At the optB86b-vdW level, TaPd7 (space group Fm-3m) (remark: doubtful: it includes the strain energy of another functional's geometry) shows a ΔH_f of -0.26 eV per atom.
According to mBEEF, PuSe (space group Pm-3m) has a ΔH_f of -1.59 eV per atom.
At the WC level, MgPb2ZnS4 (space group I-4) (remark: doubtful: it includes the strain energy of another functional's geometry) shows a ΔH_f of -0.67 eV per atom.
According to MS1, C5H5N3S (space group P-1) (remark: doubtful: it includes the strain energy of another functional's geometry) has a ΔH_f of -0.02 eV per atom.
According to PBEsol, Cd3SSe2 (space group P3m1) has a ΔH_f of -0.57 eV per atom.
At the PET-OMat-S (machine-learned potential) level, Dy3Ag3Si2Ge (space group P-62m) shows a ΔH_f of -0.61 eV per atom.
According to PBEsol, Cu2ZnTiTe4 (space group Aem2) has a ΔH_f of -0.20 eV per atom.
According to mBEEF, CsCrSO6 (space group P312) (remark: doubtful: it includes the strain energy of another functional's geometry) has a ΔH_f of -1.53 eV per atom.
At the HSE06 level, Pb3C (space group Cmme) shows a ΔH_f of 0.98 eV per atom.
According to PBEsol, KRuO3 (space group P21/c) (remark: doubtful: the cell isn't fully relaxed) has a ΔH_f of -1.24 eV per atom.
At the SCAN level, Cd3MgS2Se2 (space group Cmmm) (remark: doubtful: it includes the strain energy of another functional's geometry) shows a ΔH_f of -0.83 eV per atom.
At the PBEsol level, RhNiCu5 (space group Cm) shows a ΔH_f of 0.05 eV per atom.